Calculated properties

monoclinic zirconium dioxide [P21/c], substitutional niobium on the zirconium site adjacent to fluorine in an interstitial position, charge +1, spin 1/2, about C1 symmetry, nucleus: Zr with 7 O at 2.07 to 2.26 Å, 2.2 Å from the atom with the most spin | r²SCAN on HSE06 geometries (remark: a lower, rearranged state exists; the isotropic part lacks core polarization; in a test radical the isotropic part was over 25% off the all-electron value) | ⁹¹Zr anisotropic hyperfine coupling constant b (A∥ = a + 2b) 0.56 MHz